a-Si₃N₄ with 4.3 NH₂/nm² and 4.3 NH/nm², reaction N-H* + Hf(NMe2)4 → N-Hf(NMe2)3* + HNMe2 (Hf(NMe2)4 = tetrakis(dimethylamido)hafnium) at a full inhibitor layer of CF3COOH (bound by CF3COOH + NH2* → C2O2F3* + NH3; 3.4 per nm²), less one molecule per cell,, 1.16 nm² cell; ωB97M-V//r²SCAN+rVV10 (remark: not checked against measurements; its edge-sharing tetrahedra may be unusually reactive; one patch of a glass that a learned potential made; the slab has a lower form); transition-state energy relative to the separated reactants -0.16 eV; ΔE‡ (from the adsorbed state) 0.70 eV; shift of the transition-state energy by the inhibitor, inhibited less uninhibited surface, each at its best site 0.83 eV; reaction energy to the adsorbed products, relative to the separated reactants -0.46 eV; overall reaction energy, separated reactants to separated products -0.48 eV
isolated system of one neutral nitrogen atom and one neutral tantalum atom, lowest electronic state found; scalar-relativistic r²SCAN; highest occupied molecular orbital (HOMO) energy at r = 1.1 Å -3.97 eV; highest occupied molecular orbital (HOMO) energy at r = 1.2 Å -3.95 eV; highest occupied molecular orbital (HOMO) energy at r = 1.3 Å -4.78 eV; highest occupied molecular orbital (HOMO) energy at r = 1.4 Å -5.10 eV; highest occupied molecular orbital (HOMO) energy at r = 1.5 Å -5.38 eV
m-HfO₂ (110) slab in vacuum (P21/c, 8 cation layers), bare; r²SCAN+rVV10 (remark: not checked against measurements); cation-plane spacing d(1–2), numbered from the outermost plane, mean of top and bottom 1.256 angstrom; cation-plane spacing d(2–3), numbered from the outermost plane, mean of top and bottom 2.255 angstrom; cation-plane spacing d(3–4), numbered from the outermost plane, mean of top and bottom 1.426 angstrom; cation-plane spacing d(4–5), numbered from the outermost plane, mean of top and bottom 2.163 angstrom
isolated Cs atom on a suspended pristine 1T-TiS₂ monolayer; HSE06+rVV10 on r²SCAN+rVV10 geometries (remark: not checked against measurements); penetration barrier through the sheet from the landing site 7.91 eV
gas-phase reaction Si3H8 + H2O → SiH2(SiH3)(OH) + SiH4; PBE0-D3(BJ) (remark: not checked against measurements; the barrier from the reactants' complex may be much higher); one-step barrier height in enthalpy at 298 K with respect to the free reactants 151.2 kJ mol⁻¹; ΔS^‡ of the elementary step at 298 K and 1 bar, vs. separated reactants -144 J/(mol K)
the gas-phase dissociative electron attachment e⁻ + Sn(NH2) → Sn + NH2⁻; B2GP-PLYP-D3(BJ)//ωB97X-D3(BJ) (remark: not checked against measurements; an atom's spin-orbit lowering may be too small); thermochemical threshold E_th(0 K) 2.38 eV
amorphous In-Ga-Zn oxide (In:Ga:Zn = 3:1:1), hydroxyl's O at interstitial H (charge -1; with two electrons trapped on metals); LAK ΔSCF on r²SCAN geometries (remark: a learned potential made the glass; most sites may ionize in a larger cell; most sites include a lasting rearrangement of the glass; most sites are probably less stable than at charge +1); O 1s binding energy shift scatter (1σ, 15 sites) 0.38 eV
gas-phase abstraction from MoO₂I₂ by SiCl₃ to form MoO₂I and SiCl₃I; ωB97X-D3(BJ); q_Hirshfeld(Mo) in product 1 0.79 e; r_Si–I (new bond in product 2) 2.39 angstrom; Mayer bond order of the new Si-I bond in the second product 1.24; Hirshfeld (stockholder) charge on the second product's Si atom 0.29 e